## pristine am-InGaZnO4 surface, Cl atom (bonded to Cl, and to O of the surface) of intact adsorbed Cl2, surface concentration Γ = 0.86 nm⁻²
r²SCAN ΔSCF on r²SCAN+rVV10 geometries results
remark: not checked against measurements; one small patch, and a learned potential made the glass; partly dissociated, with a bond stretched by over 18%; at best metastable, as a reacted form is lower
initial-state (IS) contribution to the Cl 2p3/2 core-electron binding energy (CEBE) shift from Cl bound to another Cl atom in gaseous Cl2: 0.81 eV

## β-Si3N4 (0001) with surface densities of 6.0 nm⁻² for NH2 and 6.0 nm⁻² for NH, Cl atom (bonded to Zr) of intact adsorbed ZrCl4, surface concentration Γ = 0.67 nm⁻²
r²SCAN ΔSCF on r²SCAN+rVV10 geometries results
remark: not checked against measurements
initial-state Cl 2p3/2 chemical shift referenced to Zr-bonded Cl in the free ZrCl4 molecule: -2.14 eV

## clean Rh(111), Cl atom (bonded to Si; one of 2 alike) of intact adsorbed Si2Cl6, surface concentration Γ = 1.01 nm⁻²
r²SCAN ΔSCF on r²SCAN+rVV10 geometries results
remark: not checked against measurements; at best metastable, as a reacted form is lower
initial-state part of BE(Cl 2p3/2) + Φ(adsorbate-free surface) − BE(2p3/2 of Si-bonded Cl in Si2Cl6 gas): 0.50 eV

## Si(100)-(2×1) with two H atoms per dimer, one at each end, Cl atom (in ClMoO2; bonded to Mo) of the adsorbed product of the step Si-H* + MoO2Cl2 → Si-MoO2Cl* + HCl, surface concentration Γ = 0.85 nm⁻²
r²SCAN ΔSCF on r²SCAN+rVV10 geometries results
remark: not checked against measurements; the product may have lower forms
initial-state Cl 2p3/2 chemical shift referenced to Mo-bonded Cl in the free MoO2Cl2 molecule: -0.62 eV